Compound  Symmetry  Functional  Result
KLiYF5  P2_1/c  r²SCAN  electron effective mass along b 0.62 m0; conduction-band effective mass at 13° from the normal to the (001) plane 0.66 m0; effective electron mass at 13° to the a direction 0.72 m0
AgBiOSe  Pca21  r²SCAN  electron effective mass me* along the a direction 0.21 m0; electron effective mass me* along the c direction 0.21 m0; electron effective mass along b 0.40 m0
C6H12Cl6N8O2P6  P-1  r2SCAN+rVV10  electron effective mass along an axis tilted 16 degrees from [111] 2.5 m0; electron effective mass along an axis tilted 15 degrees from [1−11] 5.4 m0; electron effective mass along an axis tilted 16 degrees from [11−1] 22 m0
Na3PbF6  R3  r²SCAN  in-plane (ab) electron effective mass 3.6 m0; electron effective mass me* along the c direction 2.8 m0
BaEr2CoO5  Pnma  r2SCAN+U  electron effective mass me* along the c direction 5.2 m0; electron effective mass me* along the a direction 6.3 m0; electron effective mass along b 6.4 m0
LiAgHg2Br6  R-3  r2SCAN+rVV10  in-plane (ab) electron effective mass 0.30 m0; electron effective mass me* along the c direction 0.50 m0
K2HfCl2F4  C2/m  r²SCAN  electron effective mass along an axis tilted 24 degrees from [10−1] 3.5 m0; electron effective mass along an axis tilted 20 degrees from [101] 8.5 m0; electron effective mass along b 12 m0
Li2MgGeBr6  R3  r2SCAN+rVV10  in-plane (ab) electron effective mass 2.0 m0; electron effective mass me* along the c direction 0.84 m0
alpha-quartz GeO2  P3121  r²SCAN  in-plane (ab) electron effective mass 0.44 m0; electron effective mass me* along the c direction 0.40 m0
Na2OsBr6  P2_1/c  r2SCAN+rVV10  effective mass of electrons along the ab-plane normal 12 m0; electron effective mass me* along the a direction 29 m0
MgCdGe2As4  I-4  r2SCAN+rVV10  in-plane (ab) electron effective mass 0.078 m0; electron effective mass me* along the c direction 0.076 m0
CrTa2O6  P-1  r2SCAN+U  electron effective mass along an axis tilted 22 degrees from [110] 1.3 m0; conduction-band effective mass at 9° from the normal to the (001) plane 1.4 m0; electron effective mass along an axis tilted 17 degrees from [1−10] 3.5 m0
C20H20Cl2MnN4O2  P-1  r2SCAN+rVV10  electron effective mass along an axis tilted 21 degrees from [1−1−1] 7.8 m0; electron effective mass along an axis tilted 17 degrees from [111] 11 m0; electron effective mass along an axis tilted 10 degrees from [01−1] 40 m0
LiCr2TaO6  R3  r2SCAN+U  in-plane (ab) electron effective mass 3.3 m0; electron effective mass me* along the c direction 3.1 m0
C8H6BrN3O2  P-1  r2SCAN+rVV10  effective mass of electrons at an angle of 18° to the crystallographic b axis 2.1 m0; electron effective mass at 19° from the normal to the bc plane 5.1 m0
BiAuO3  Pbcm  r²SCAN  electron effective mass me* along the c direction 0.68 m0; electron effective mass along b 0.77 m0; electron effective mass me* along the a direction 2.7 m0